DFT results

a free-standing (001) film of 6 cation layers cut from anatase (I41/amd) TiO2, 2×2 cell, with 6 H2O taken up on each face per 57 Å² cell / r2SCAN+rVV10 (remark: not checked against measurements; these methods wrongly put other TiO2 phases below rutile) / energy relative to bulk rutile (P42/mnm) and isolated H2O at 0 K: -153.2 meV per cation / relative energy of the corresponding bulk phase (bulk rutile, P42/mnm, taken as zero): -4.3 meV per cation